Simulation summary

compound & symmetry & system & functional & single-crystal elastic constant C44 [GPa] & ν$_H$ & polycrystalline longitudinal sound velocity [km s⁻¹] & transverse sound velocity v$_t$ of the polycrystalline aggregate [km s⁻¹] & elastic Debye temperature θ$_D$ [K] \\
\hline
ScRu & Pm-3m, No. 221 & same cell size and shape as ScPt & GGA-PBE & 30.52 & 0.321 & 4.757 & 2.444 & 310.8 \\